Simulation summary

adsorbed Rh atom on Al/Rh-terminated RhAl(110) (CsCl type), non-reconstructed surface by r²SCAN (remark: not checked against measurements; uses lower magnetic states in which it wasn't relaxed) -> Vineyard attempt frequency (across [001]) 7.0 THz, magnitude of the saddle's imaginary frequency (across [001]) 1.9 THz
the Cu adatom on Al-terminated C2/m CuAl(110), ideal cut, lowest-energy termination, cell with β = 125° by r²SCAN (remark: not checked against measurements; its lowest form is Cu on Al's site plus Al adatom; a lower path may exist; this ideal face wouldn't be stable in equilibrium) -> Vineyard attempt frequency (across [1-10]) 4.5 THz, magnitude of the saddle's imaginary frequency (across [1-10]) 1.5 THz
adatom of aluminum on the Al–Ni-terminated (211) facet of NiAl in the CsCl structure, non-reconstructed surface by r²SCAN (remark: not checked against measurements) -> Vineyard attempt frequency (across [01-1]) 3.0 THz, magnitude of the saddle's imaginary frequency (across [01-1]) 2.7 THz
adsorbed Si atom on Ru/Si-terminated RuSi(211) (CsCl type), non-reconstructed surface by r²SCAN (remark: not checked against measurements; this ideal face wouldn't be stable in equilibrium) -> Vineyard attempt frequency (along [01-1]) 13 THz, magnitude of the saddle's imaginary frequency (along [01-1]) 0.8 THz
Si monovacancy on C54 TiSi2(111) with Si termination, top atoms shifted to the lowest form found in the cut's own cell, with a the shortest axis and c the longest by r²SCAN (remark: not checked against measurements; its lowest form is 2 × Si vacancy plus Si adatom; a lower path may exist; a lower form of the defect may exist; the path runs obliquely to this direction) -> Vineyard attempt frequency (across [-110]) 100 THz, magnitude of the saddle's imaginary frequency (across [-110]) 3.2 THz
Ir1 Si1 (#62), silicon monovacancy by r²SCAN (remark: not checked against measurements; the perfect crystal would probably distort at 0 K; a lower path may exist; the crystal distorts easily, so it may depend on the cell; an unusually small prefactor, for which the harmonic approximation is untested) -> Vineyard attempt frequency (along c) 0.087 THz
Pd2Si (P-62m), Si vacancy by r²SCAN (remark: not checked against measurements; the vibrations may not be converged with the k-points; a lower path may exist; the crystal distorts easily, so it may depend on the cell; may be far off, as the crystal is nearly unstable) -> Vineyard attempt frequency (in the basal plane) 0.79 THz
Al adatom on Al-terminated θ-CuAl2(110), surface atoms displaced to the lowest-energy structure found in the as-cut cell by r²SCAN (remark: not checked against measurements) -> Vineyard attempt frequency (across [1-11]) 0.74 THz, magnitude of the saddle's imaginary frequency (across [1-11]) 1.6 THz